Calculated properties

TM run on alpha-tungsten diphosphide finished: electronic density of states near the Fermi level (within about 0.4 eV) = 0.321 states/eV per atom
DFT-r2SCAN run on Pt₅Pd in P4/mmm, neutral interstitial boron, cell size N_atoms = 24 finished: electronic density of states near the Fermi level (within about 0.4 eV) = 1.355 states/eV per atom